Simulation summary

r2SCAN gives tetragonal Co4PdPt5 (P4/mmm, #123) a log moment slope with log volume of 0.30 and a hydrostatic bulk modulus of 229 GPa.
r2SCAN gives hexagonal RuRh (P-6m2, #187) a mean Bader charge (Ru) of 0.10 e and a mean Bader charge (Rh) of -0.10 e.
r2SCAN predicts that Y4Al3Sn (Pmm2) has an electrons per atom (filled shells, Y 4d) of 2.0, a band centre from the Fermi level (filled shells, Y 4d) of -1.47 eV, an electrons per atom (filled shells, Al 3p) of 2.4, a band centre from the Fermi level (filled shells, Al 3p) of -1.80 eV, an electrons per atom (filled shells, Sn 5s) of 1.3 and a band centre from the Fermi level (filled shells, Sn 5s) of -7.79 eV.
r2SCAN+rVV10 predicts that orthorhombic GaAl4Sb5 (Imm2, #44) has a mean electron mass of 0.25 electron masses.